First-principles data

At the DFT (PBEsol) level, Co4HfTiGe4 in Cmmm shows a calculated bandgap energy of 0.00 eV.
According to DFT (PBE), SnPbSTe in R3m (remark: doubtful: it includes the strain energy of another functional's geometry) has a formation enthalpy of -0.29 eV per atom.
According to DFT (PBEsol), ScYSi2O7 in C2, no. 5 has a conduction-band effective mass of 1.83 m0.
At the DFT (PBE) level, NiPdPt2Co2 in C2/m, no. 12 (+0.5% biaxial strain parallel to (001)) shows a density of states within about 0.2 eV of the Fermi energy of 1.102 states/eV per atom, a spin polarization P close to the Fermi level of -60.37 %, a maximum atom-resolved spin moment of 1.942 μB, a ΔE vs. the undeformed cell of 0.664 meV atom⁻¹ and a ⟨σ∥⟩ (tension positive) of 1.605 GPa.
According to MACE-MPA-0 (machine-learned potential), Ga4Pb in P4/nbm, no. 125 (remark: without LO-TO splitting) has a maximum zone-center phonon frequency (no LO-TO splitting) of 142 cm^-1.
At the PBE0 level, Ti2HfBa3O9 in Pmm2, no. 25 shows a calculated smallest direct gap of 4.702 eV.
At the rev-vdW-DF2 level, ReNbTe4 in P3m1 (at 3 GPa) shows a V/N of 24.0 Å3/atom.
According to DFT (PBE), Ni10ZrBa in P6/mmm, no. 191 (+1% biaxial strain parallel to (0001)) has a magnetic moment of 0.27 μB per atom.
According to PBE+U, SrCrSbO4 in Pnma has a maximum atom-resolved spin moment of 2.880 μB.
According to DFT (PBEsol), Fe2Co in I4/mmm (remark: not the ground state) has a magnetic moment of 1.66 μB per atom.
At the DFT (r2SCAN) level, HgZnSTe in P3m1 (+1.5% biaxial strain in the (0001) plane) shows a lattice parameter along the a axis of 4.327 Å, a c-axis lattice parameter of 13.74 Å, a crystal density of 6.346 g/cc, an average nearest-neighbor distance ⟨dNN⟩ of 2.542 Å, a shortest Hg nearest-neighbour distance of 2.562 Å and a maximum distance from Hg to its first-shell neighbors of 2.829 Å.
At the PET-OMat-S (machine-learned potential) level, PdPtCo2 in Cmmm, no. 65 shows a VRH shear modulus G of 88.32 GPa, a VRH-averaged elastic modulus E of 222.3 GPa, a Poisson's ratio νH in the Hill approximation of 0.259, a longitudinal wave velocity of the polycrystalline aggregate of 4.563 km/s, a shear sound speed (polycrystalline) of 2.603 km/s and a θD from the mean sound velocity of 363.0 K.